compound  system  theory  remark  result
a free-standing (211) film of 5 cation layers cut from antipolar orthorhombic (Pbca) ZrO2  indexed on a 10.1 × 5.3 × 5.1 Å cell, at -3% biaxial strain, bare  r²SCAN+rVV10  not checked against measurements  mean d(M–O_2c) at the surface 2.00 Å; mean Bader charge of 2-coordinate oxygen at the surface -1.26 e; mean d(M–O_3c) at the surface 2.15 Å; mean Bader charge of 3-coordinate oxygen at the surface -1.33 e; mean d(M–O_4c) at the surface 2.18 Å; mean Bader charge of 4-coordinate oxygen at the surface -1.35 e
isolated slab with 5 metal-atom layers built from bulk ferroelectric Pca21 HfO2 in the (111) orientation  bulk P ∥ c, 1×2 cell, 3 × [OH⁻(ads) on the +P face, H⁺(ads) on the −P face] per 90 Å² cell  r²SCAN+rVV10  not checked against measurements  average bond length d_avg of O coordinated to 2 metal atoms at the surface with positive polarization charge 2.02 Å; average Bader charge of O_2c on the P+ surface -1.29 e
t-Hf0.5Zr0.5O2 (112) slab in vacuum (P42/nmc, 7 cation layers)  pristine surface, alternating planes of hafnium and zirconium, indexed using lattice parameters 3.6, 3.6 and 5.2 Å  r²SCAN+rVV10  not checked against measurements; it may have no barrier to the lower form; only metastable  avg. O bond length (O CN = 2, higher-E_vac side) 2.01 Å; average Bader charge of O bonded to 2 cations at the surface with the higher vacuum level -1.25 e; avg. O bond length (O CN = 3, higher-E_vac side) 2.11 Å; average Bader charge of O bonded to 3 cations at the surface with the higher vacuum level -1.31 e